First-principles data

We ran r²SCAN on Ba4Al6O12(O2) in I-42m and found that its density ρ is 3.69 g/cm³, its signed distance to the hull of all other phases (positive above) is 37 meV atom⁻¹ and its E_coh per atom is 6.03 eV atom⁻¹. We ran r²SCAN on Hf2ZrN2 in R-3m and found that its density ρ is 11.24 g/cm³, its signed distance to the hull of all other phases (positive above) is -3 meV atom⁻¹, its E_coh per atom is 7.21 eV atom⁻¹ and its electronic density of states at the Fermi level N(E_F) is 0.27 per eV per atom.